Task: estimate the PBEsol result for CrRh6Ru (P4/mmm).
Answer: minimum optical phonon frequency ω<sub>min</sub> at the Γ point (imaginary modes negative) 140.1 cm⁻¹

Q: What does r2SCAN give for MnCoF<sub>6</sub> (R-3) (remark: not the ground state)?
A: The minimum optical phonon frequency ω<sub>min</sub> at the Γ point (imaginary modes negative) is 130.2 cm⁻¹.

Task: estimate the SevenNet-l3i5 (machine-learned potential) result for Sc3SbO3 (C2/m).
Answer: minimum optical phonon frequency ω<sub>min</sub> at the Γ point (imaginary modes negative) 38.82 cm⁻¹

Q: What does GFN1-xTB (tight binding) give for InAl5NAs5 (P3m1)?
A: The minimum optical phonon frequency ω<sub>min</sub> at the Γ point (imaginary modes negative) is -42.37 cm⁻¹.

Task: estimate the PBEsol result for SrAgSn (P-62m).
Answer: minimum optical phonon frequency ω<sub>min</sub> at the Γ point (imaginary modes negative) 62.53 cm⁻¹

Task: estimate the MACE-MPA-0 (machine-learned potential) result for HfTa<sub>3</sub>SiC<sub>2</sub> (Cmcm).
Answer: minimum optical phonon frequency ω<sub>min</sub> at the Γ point (imaginary modes negative) -51.65 cm⁻¹

Task: estimate the PBEsol result for WMoIrRh (Pmmm).
Answer: minimum optical phonon frequency ω<sub>min</sub> at the Γ point (imaginary modes negative) 120.1 cm⁻¹

Q: What does PET-MAD-S 1.6 (machine-learned potential) give for NaF5 (I41/amd)?
A: The minimum optical phonon frequency ω<sub>min</sub> at the Γ point (imaginary modes negative) is -329.3 cm⁻¹.

Q: What does EAM (force field) give for Ta<sub>2</sub>Ti<sub>3</sub> (C2/m)?
A: The minimum optical phonon frequency ω<sub>min</sub> at the Γ point (imaginary modes negative) is 100.0 cm⁻¹.

Q: What does r2SCAN give for UAsTe (I4/mmm) (remark: doubtful)?
A: The minimum optical phonon frequency ω<sub>min</sub> at the Γ point (imaginary modes negative) is 50.97 cm⁻¹.

Task: estimate the PET-OMat-S (machine-learned potential) result for Hf<sub>3</sub>Ru<sub>4</sub>Ge<sub>4</sub> (Immm).
Answer: minimum optical phonon frequency ω<sub>min</sub> at the Γ point (imaginary modes negative) 53.41 cm⁻¹

Q: What does MACE-MPA-0 (machine-learned potential) give for Ti<sub>2</sub>NbSn (Cmcm)?
A: The minimum optical phonon frequency ω<sub>min</sub> at the Γ point (imaginary modes negative) is 84.13 cm⁻¹.